Computed values

Q: What does LDA give for 10H-SZn (+1.5% (11-20) biaxial strain)?
A: The calculated energy gap is 1.75 eV.
In the lab, SZn (sphalerite, F-43m) shows a band gap of 3.8 eV (p-type).

Q: What does HSE06 give for NaCuC2 in P4/mmm (-1% uniaxial strain along [100])?
A: The calculated energy gap is 1.99 eV.

Task: estimate the HISS result for BeHg2MgS4 in No. 121.
Answer: calculated energy gap 2.59 eV

Task: estimate the DD-r2SCANH result for BiGeSeTe2 in No. 5 (ε_biax = +1% in the (001) plane, all other strains zero).
Answer: calculated energy gap 0.82 eV